Computed values

When BaCa2OP2Sr in No. 107 is calculated with MACE-MPA-0 (machine-learned potential), the mean atomic volume is 24.9 A^3/atom. We ran SOGGA11 on BCCo2In2Ni4 in No. 139 and found that its magnetization M is 0.13 μB per atom. We ran PBEsol on NiAgIn4 in P4/mmm and found that its mean atomic volume is 21.1 A^3/atom. We ran r²SCAN on Bi2SSc3 in No. 12 and found that its cell parameter a is 7.066 Å, its cell parameter along the b axis is 12.32 Å, its lattice parameter c is 3.996 Å, its calculated density is 6.766 g cm⁻³, its mean nearest-neighbour (NN) spacing is 2.796 Å and its average distance d_avg from S to the 6 nearest atoms is 2.748 Å. We ran vdW-DF3-opt1 on LiScIrSb in F-43m and found that its mean atomic volume is 16.4 A^3/atom. When FH3La4Se2Te2 in No. 8 is calculated with HSE06, the average distance d_avg from H to the 3 nearest atoms is 2.409 Å and the average distance d_avg from F to the 3 nearest atoms is 2.423 Å. We ran HISS on AgAuBaSr in No. 216 and found that its mean atomic volume is 31.8 A^3/atom. When ZnAl2HfO6 in R3 is calculated with QSGW, the calculated VBM–CBM gap is 7.45 eV. We ran OFR2 on TiZn3Zr2 in No. 123 and found that its DOS within ~0.4 eV of EF is 0.605 states/eV per atom. When Br6GeLi2Sn in No. 146 is calculated with PBEsol, the hole eff. mass (directional harmonic avg.) is 0.909 mₑ, the arithmetic mean of the Voigt and Reuss shear moduli is 7.08 GPa, the Young's modulus (Voigt–Reuss–Hill average) is 18.65 GPa, the C11 is 26.66 GPa and the C12 is 14.72 GPa. We ran r²SCAN on GeLi2RaSe4 in No. 121 (+1.6% biaxial strain in the (001) plane) and found that its frequency of the lowest Γ-point optical mode (negative values denote imaginary frequencies) is 56.30 cm⁻¹. When O2SnV in No. 166 is calculated with WC, the DOS within ~0.2 eV of EF is 1.011 states/eV per atom, the ⟨vF⟩ is 1.994 10⁵ m/s, the spin polarization near the Fermi level is 89.99 % and the max. atomic spin moment ms is 1.628 μB.